Task: estimate the SOGGA result for Ba2IrH5 in #107.
Answer: bulk modulus 39 GPa

Q: What does HSE06 hybrid DFT give for Sr2ThLi2Te5 in #12?
A: The energy of formation is -1.5 eV/atom.

Task: estimate the HSEsol result for Rb2AuCl in #225 (cell parameters taken from Cs2AuCl).
Answer: calculated smallest direct gap 3.878 eV

Task: estimate the GGA-PBEsol result for Ti2Au3 in #12.
Answer: density of states within about 0.2 eV of the Fermi level 1.014 states/eV per atom, spin polarisation near the Fermi level 30.81 % and largest spin moment on one atom 0.566 μB